Task: estimate the DFT-PBEsol result for Ba2O6RuSn (Fm-3m).
Answer: DOS near E_F (about ±0.4 eV) 0.384 states/eV per atom, spin polarization P close to the Fermi level -70.93 % and maximum local spin moment 1.204 μB